DFT results

At the PBE level, HfTa [Cmmm] shows a density of states within about 0.2 eV of the Fermi energy of 1.696 states/eV per atom.
According to PW91, WAs [I41md] has a density of states within about 0.2 eV of the Fermi energy of 0.627 states/eV per atom and a mean carrier speed at the Fermi energy of 4.092 10⁵ m/s.